Simulation summary

GGA-PBEsol gives HgAl2Te2Se2 (space group P1, no. 1) a cell volume per atom of 29 Å³ per atom.
TM gives a neutral Ti-on-Pd antisite (site 1 of 4) in Mg2TiPd9 (space group P4/mmm, no. 123) (48-atom cell, from the pure elements) (remark: doubtful: it includes the strain energy of another functional's geometry) an energy of formation of -0.6 eV.
HSE predicts that the (110) surface of MgScAu2 (space group Fm-3m) (14.0 Å film) has a density of states within about 0.2 eV of the Fermi energy of 0.452 states/eV per atom.
MS-PBEl gives a neutral Mg-on-Ge antisite in YbMgGe (space group Pnma, no. 62) (24-atom cell) a density of states within about 0.4 eV of the Fermi energy of 0.295 states/eV per atom.
GGA-PBEsol gives a (11-20)-oriented surface of RaCd2P2 (space group P-3m1, no. 164) (4.4 Å film) a VBM depth below vacuum of 3.9 eV.
GGA-PBEsol predicts that the neutral S self-interstitial in BaZnOS (space group Pca21, no. 29) (32-atom cell, from the pure elements) has an energy of formation of 0.7 eV.
MS-PBEl predicts that a neutral Ta vacancy in TaTi3C4 (space group Cmmm, no. 65) (48-atom cell, from the pure elements) (remark: doubtful: it includes the strain energy of another functional's geometry) has an energy of formation of 7.6 eV.
GGA-PBEsol gives Ru at the Y position (site 1 of 2) in C-type Y2O3 (1 in 16) an energy of substitution of 8.5 eV.
MACE-MPA-0 (machine-learned potential) gives a neutral Hf vacancy in HfRh3B (space group Pm-3m, no. 221) (35-atom cell, from the pure elements) an energy of formation of 4.4 eV.
GGA-PBEsol gives the (001) surface of SrPS4 (space group P-1) (14.9 Å film) a VBM depth below vacuum of 5.9 eV.
PET-OMat-S (machine-learned potential) gives Mn4Al4SiGe3 (space group I4mm) a Voigt–Reuss–Hill shear modulus of 62.39 GPa, a Young's modulus E in the Hill approximation of 160.0 GPa, a maximum phonon frequency at Γ (simulation cell) of 369.0 cm⁻¹, an enthalpy of mixing ΔH_mix from the P4/nmm end members MnAlGe and MnAlSi of 4.305 meV atom⁻¹, a Poisson's ratio ν_H in the Hill approximation of 0.282 and a polycrystalline P-wave velocity of 6.151 km s⁻¹.
DFT-LDA predicts that RhCoCuAl3 (space group Amm2) (remark: doubtful: it includes the strain energy of another functional's geometry) has an enthalpy of formation of -0.6 eV per atom.
GGA-PBEsol gives a neutral Zn-on-Mg antisite in Mg2Cu3Zn (space group P63/mmc) (36-atom cell, from the pure elements) an energy of formation of 0.4 eV.
OFR2 gives a neutral Cu interstitial in Pb6SnS7 (space group Immm) (28-atom cell, from the pure elements) (remark: doubtful: it includes the strain energy of another functional's geometry) an energy of formation of 1.1 eV.
r²SCAN gives CdHg2S3 (space group Cmc21, no. 36) an enthalpy of formation of -0.4 eV per atom.
GGA-PBEsol predicts that a (100)-oriented surface of VPd (space group Pnma, no. 62) (9.2 Å film) has a net magnetization of 0.2 μB per atom.
GGA-PBEsol predicts that a (10-10)-oriented surface of Sc2Se (space group P63/mmc, no. 194) (9.2 Å film) has a density of states within about 0.2 eV of the Fermi energy of 1.194 states/eV per atom.
r²SCAN gives Fe at the Sn position in La2Sn2O7 pyrochlore (1 in 8) a M_tot per cell of 4 μB and a largest single-site spin moment (m_max) of 3.395 μB.
DFT-LDA gives Cd2Zn4S5Te (space group P3, no. 143) (remark: doubtful: it includes the strain energy of another functional's geometry) an enthalpy of formation of -0.7 eV per atom.
HSE gives Pb8S2Te5Se (space group P2/m, no. 10) a calculated electronic band gap of 0.9 eV.
r²SCAN gives a (010)-oriented surface of anticotunnite Li2O (7.7 Å film) an E_surf of 0.9 J/m².
r2SCAN+rVV10 predicts that Mn at the W position in WAl3 (space group Pmm2, no. 25) (1 in 8) has a density of states within about 0.4 eV of the Fermi energy of 0.316 states/eV per atom, a spin polarization ratio near the Fermi energy of -11.49 %, a M_tot per cell of 2.758 μB and a largest single-site spin moment (m_max) of 3.181 μB.
r²SCAN predicts that a (010)-oriented surface of RbLiCdS2 (space group C2/m, no. 12) (8.4 Å film) has an electron affinity χ of 2.5 eV.
r²SCAN gives a neutral H interstitial in VS (space group P-6m2) (36-atom cell) a density of states within about 0.4 eV of the Fermi energy of 0.666 states/eV per atom.